Computed values

Task: estimate the HSE06+SOC result for ZnO/Mg0.3125Zn0.6875O on GaN(0001).
Answer: electron barrier from the first layer into the second 0.417 eV, theoretical first layer's gap 2.46 eV and theoretical second layer's gap 3.14 eV

Q: What does a dielectric-dependent hybrid+SOC give for the β-Ga0.75Al1.25O3/β-Al0.5In0.25Ga1.25O3 interface, (010) orientation, at the in-plane lattice constant of β-Ga2O3?
A: The electron barrier from the first layer into the second is -1.04 eV, the theoretical first layer's gap is 6.37 eV and the theoretical second layer's gap is 5.17 eV.

Q: What does a dielectric-dependent hybrid+SOC give for the KTaO3/LaIn0.25Al0.75O3 interface, (001) orientation, at the in-plane lattice constant of LaIn0.25Al0.75O3 (remark: this method failed a lab check: barrier for electrons)?
A: The electron barrier from the first layer into the second is 2.53 eV.

Q: What does HSE06+SOC give for Ge/Si0.5625Ge0.4375 on Si(001)?
A: The electron barrier from the first layer into the second is -0.244 eV, the hole barrier from the first layer into the second is 0.606 eV, the theoretical first layer's gap is 0.455 eV and the theoretical second layer's gap is 0.816 eV.

Q: What does HSE06+SOC give for the Al0.6875In0.3125N/Al0.875In0.125N interface, (10−10) orientation, at the in-plane lattice constant of GaN?
A: The electron barrier from the first layer into the second is 0.699 eV, the theoretical first layer's gap is 3.02 eV and the theoretical second layer's gap is 4.14 eV.

Q: What does HSE06+SOC give for Ge/Si0.71875Ge0.1875Sn0.09375 on Ge(110)?
A: The electron barrier from the first layer into the second is -0.244 eV, the hole barrier from the first layer into the second is 0.352 eV, the theoretical first layer's gap is 0.716 eV and the theoretical second layer's gap is 0.824 eV.

Q: What does HSE06+SOC give for GaAs0.9375P0.0625/Al0.125Ga0.875As on GaAs(001)?
A: The electron barrier from the first layer into the second is 0.0361 eV, the hole barrier from the first layer into the second is 0.0486 eV, the theoretical first layer's gap is 1.35 eV and the theoretical second layer's gap is 1.44 eV.

Task: estimate the HSE06+SOC result for the Ge0.5625Si0.4375/Ge0.09375Si0.90625 interface, (001) orientation, at the in-plane lattice constant of Si0.5Ge0.5.
Answer: electron barrier from the first layer into the second -0.430 eV, hole barrier from the first layer into the second 0.284 eV, theoretical first layer's gap 0.966 eV and theoretical second layer's gap 0.819 eV

Q: What does HSE06+SOC give for the In0.75Al0.1875Ga0.0625As/In0.75Al0.1875Ga0.0625As0.75Sb0.25 interface, (001) orientation, at the in-plane lattice constant of InAs?
A: The electron barrier from the first layer into the second is 0.0694 eV, the hole barrier from the first layer into the second is -0.177 eV, the theoretical first layer's gap is 0.559 eV and the theoretical second layer's gap is 0.451 eV.

Q: What does HSE06+SOC give for the In0.1875Al0.25Ga0.5625N/GaN interface, (0001) orientation, at the in-plane lattice constant of GaN?
A: The electron barrier from the first layer into the second is 0.218 eV, the theoretical first layer's gap is 3.03 eV and the theoretical second layer's gap is 3.22 eV.

Q: What does HSE06+SOC give for the AlSb0.125As0.875/Ga0.25In0.75As interface, (001) orientation, at the in-plane lattice constant of InP?
A: The electron barrier from the first layer into the second is -0.788 eV, the hole barrier from the first layer into the second is -0.300 eV, the theoretical first layer's gap is 1.54 eV and the theoretical second layer's gap is 0.448 eV.

Q: What does HSE06+SOC give for the GaSb/Hg0.4375Zn0.1875Mg0.375Se interface, (110) orientation, at the in-plane lattice constant of GaSb (remark: this method failed a lab check: barrier for electrons)?
A: The electron barrier from the first layer into the second is -0.861 eV.

Task: estimate the HSE06+SOC result for the Ga0.875In0.125P/Al0.875Ga0.125As0.625P0.375 interface, (001) orientation, at the in-plane lattice constant of GaP.
Answer: electron barrier from the first layer into the second -0.432 eV, hole barrier from the first layer into the second 0.0922 eV, theoretical first layer's gap 2.11 eV and theoretical second layer's gap 1.77 eV

Task: estimate the HSE06+SOC result for GaP/In0.125Al0.625Ga0.25P on GaP(110).
Answer: electron barrier from the first layer into the second -0.448 eV, hole barrier from the first layer into the second 0.252 eV, theoretical first layer's gap 2.22 eV and theoretical second layer's gap 2.02 eV

Task: estimate the a dielectric-dependent hybrid+SOC result for the β-Ga1.5In0.5O3/β-In0.5Al0.5GaO3 interface, (010) orientation, at the in-plane lattice constant of β-In0.5Al0.5GaO3.
Answer: electron barrier from the first layer into the second 0.376 eV, theoretical first layer's gap 4.44 eV and theoretical second layer's gap 4.68 eV

Task: estimate the a dielectric-dependent hybrid+SOC result for the NaNbO3/LaSc0.75Ga0.25O3 interface, (001) orientation, at the in-plane lattice constant of SrTiO3 (remark: this method failed a lab check: barrier for electrons).
Answer: electron barrier from the first layer into the second 3.09 eV